According to HSE06 with spin–orbit coupling, the In₀.₁₈₇₅Ga₀.₈₁₂₅Sb/In₀.₂₅Al₀.₇₅As heterojunction grown on In₀.₇₅Ga₀.₂₅As(001) has a conduction-band offset (In₀.₂₅Al₀.₇₅As minus In₀.₁₈₇₅Ga₀.₈₁₂₅Sb) of 0.0462 eV, a valence-band offset (In₀.₁₈₇₅Ga₀.₈₁₂₅Sb minus In₀.₂₅Al₀.₇₅As) of 1.07 eV, a calculated energy gap of In₀.₁₈₇₅Ga₀.₈₁₂₅Sb of 0.502 eV and a calculated energy gap of In₀.₂₅Al₀.₇₅As of 1.61 eV.

At the HSE06 with spin–orbit coupling level, ZnTe/MgS on CdS(001) shows a conduction-band offset (MgS minus ZnTe) of -0.231 eV, a valence-band offset (ZnTe minus MgS) of 2.51 eV, a calculated energy gap of ZnTe of 2.02 eV and a calculated energy gap of MgS of 4.30 eV.

According to HSE06 with spin–orbit coupling, the Zn₀.₆₂₅Cd₀.₃₇₅Se/Cd₀.₄₃₇₅Mg₀.₅₆₂₅S₀.₈₇₅Se₀.₁₂₅ heterojunction grown on Zn₀.₇₅Cd₀.₂₅Se(001) has a conduction-band offset (Cd₀.₄₃₇₅Mg₀.₅₆₂₅S₀.₈₇₅Se₀.₁₂₅ minus Zn₀.₆₂₅Cd₀.₃₇₅Se) of 0.283 eV, a valence-band offset (Zn₀.₆₂₅Cd₀.₃₇₅Se minus Cd₀.₄₃₇₅Mg₀.₅₆₂₅S₀.₈₇₅Se₀.₁₂₅) of 0.964 eV, a calculated energy gap of Zn₀.₆₂₅Cd₀.₃₇₅Se of 1.84 eV and a calculated energy gap of Cd₀.₄₃₇₅Mg₀.₅₆₂₅S₀.₈₇₅Se₀.₁₂₅ of 3.09 eV.

At the HSE06 with spin–orbit coupling level, the In₀.₈₇₅Al₀.₁₂₅As/In₀.₃₁₂₅Al₀.₁₈₇₅Ga₀.₅Sb heterojunction grown on In₀.₈₇₅Al₀.₁₂₅As(001) shows a conduction-band offset (In₀.₃₁₂₅Al₀.₁₈₇₅Ga₀.₅Sb minus In₀.₈₇₅Al₀.₁₂₅As) of 0.899 eV, a valence-band offset (In₀.₈₇₅Al₀.₁₂₅As minus In₀.₃₁₂₅Al₀.₁₈₇₅Ga₀.₅Sb) of -0.758 eV, a calculated energy gap of In₀.₈₇₅Al₀.₁₂₅As of 0.567 eV and a calculated energy gap of In₀.₃₁₂₅Al₀.₁₈₇₅Ga₀.₅Sb of 0.708 eV.

According to HSE06 with spin–orbit coupling, the In₀.₇₅Ga₀.₂₅As/AlAs heterojunction grown on In₀.₂₅Al₀.₇₅As(001) has a conduction-band offset (AlAs minus In₀.₇₅Ga₀.₂₅As) of 0.718 eV, a valence-band offset (In₀.₇₅Ga₀.₂₅As minus AlAs) of 0.638 eV, a calculated energy gap of In₀.₇₅Ga₀.₂₅As of 0.468 eV and a calculated energy gap of AlAs of 1.82 eV.

At the HSE06 with spin–orbit coupling level, the In₀.₁₂₅Ga₀.₈₇₅As/GaAs₀.₆₈₇₅Sb₀.₃₁₂₅ heterojunction grown on GaAs(001) shows a conduction-band offset (GaAs₀.₆₈₇₅Sb₀.₃₁₂₅ minus In₀.₁₂₅Ga₀.₈₇₅As) of 0.223 eV, a valence-band offset (In₀.₁₂₅Ga₀.₈₇₅As minus GaAs₀.₆₈₇₅Sb₀.₃₁₂₅) of -0.404 eV, a calculated energy gap of In₀.₁₂₅Ga₀.₈₇₅As of 1.09 eV and a calculated energy gap of GaAs₀.₆₈₇₅Sb₀.₃₁₂₅ of 0.909 eV.

At the HSE06 with spin–orbit coupling level, the InAs₀.₈₇₅Sb₀.₁₂₅/InP heterojunction grown on InAs(001) shows a conduction-band offset (InP minus InAs₀.₈₇₅Sb₀.₁₂₅) of 0.452 eV, a valence-band offset (InAs₀.₈₇₅Sb₀.₁₂₅ minus InP) of 0.420 eV, a calculated energy gap of InAs₀.₈₇₅Sb₀.₁₂₅ of 0.136 eV and a calculated energy gap of InP of 1.01 eV.

At the HSE06 with spin–orbit coupling level, Si0.1875Ge0.8125/Si on Si(001) shows a conduction-band offset (Si minus Si₀.₁₈₇₅Ge₀.₈₁₂₅) of -0.298 eV, a valence-band offset (Si₀.₁₈₇₅Ge₀.₈₁₂₅ minus Si) of 0.850 eV, a calculated energy gap of Si₀.₁₈₇₅Ge₀.₈₁₂₅ of 0.571 eV and a calculated energy gap of Si of 1.12 eV.

At the HSE06 with spin–orbit coupling level, the Si/Si₀.₅₃₁₂₅Ge₀.₄₃₇₅Sn₀.₀₃₁₂₅ heterojunction grown on Si₀.₇₅Ge₀.₂₅(001) shows a conduction-band offset (Si₀.₅₃₁₂₅Ge₀.₄₃₇₅Sn₀.₀₃₁₂₅ minus Si) of 0.304 eV, a valence-band offset (Si minus Si₀.₅₃₁₂₅Ge₀.₄₃₇₅Sn₀.₀₃₁₂₅) of -0.452 eV, a calculated energy gap of Si of 0.961 eV and a calculated energy gap of Si₀.₅₃₁₂₅Ge₀.₄₃₇₅Sn₀.₀₃₁₂₅ of 0.813 eV.

At the a dielectric-dependent hybrid with spin–orbit coupling level, KTaO3/KTa0.5Nb0.5O3 on GdScO3(001) (remark: this method failed a lab check: barrier for electrons) shows a conduction-band offset (KTa₀.₅Nb₀.₅O₃ minus KTaO₃) of -0.366 eV.

At the HSE06 with spin–orbit coupling level, the Ge₀.₈₇₅Sn₀.₁₂₅/Si₀.₂₅Ge₀.₆₂₅Sn₀.₁₂₅ heterojunction grown on Ge₀.₉Sn₀.₁(001) shows a conduction-band offset (Si₀.₂₅Ge₀.₆₂₅Sn₀.₁₂₅ minus Ge₀.₈₇₅Sn₀.₁₂₅) of 0.260 eV, a valence-band offset (Ge₀.₈₇₅Sn₀.₁₂₅ minus Si₀.₂₅Ge₀.₆₂₅Sn₀.₁₂₅) of 0.177 eV, a calculated energy gap of Ge₀.₈₇₅Sn₀.₁₂₅ of 0.280 eV and a calculated energy gap of Si₀.₂₅Ge₀.₆₂₅Sn₀.₁₂₅ of 0.718 eV.

At the HSE06 with spin–orbit coupling level, In0.5Ga0.5As/In0.25Al0.3125Ga0.4375As0.6875P0.3125 on In0.375Ga0.625As(001) shows a conduction-band offset (In₀.₂₅Al₀.₃₁₂₅Ga₀.₄₃₇₅As₀.₆₈₇₅P₀.₃₁₂₅ minus In₀.₅Ga₀.₅As) of 0.537 eV, a valence-band offset (In₀.₅Ga₀.₅As minus In₀.₂₅Al₀.₃₁₂₅Ga₀.₄₃₇₅As₀.₆₈₇₅P₀.₃₁₂₅) of 0.244 eV, a calculated energy gap of In₀.₅Ga₀.₅As of 0.708 eV and a calculated energy gap of In₀.₂₅Al₀.₃₁₂₅Ga₀.₄₃₇₅As₀.₆₈₇₅P₀.₃₁₂₅ of 1.49 eV.